DFT results

rev-vdW-DF2 gives ZnEt2 adsorbed on bare NiSi(010), in the setting Pnma, whose b is the shortest axis (intact molecule, surface coverage 0.44 nm^-2) (remark: the thin slab distorts; the surface is metastable, as it has a lower form; at best metastable, as a reacted form is lower in r2SCAN+rVV10) a shortest Zn-Ni bond length between adsorbate and surface of 2.42 angstrom.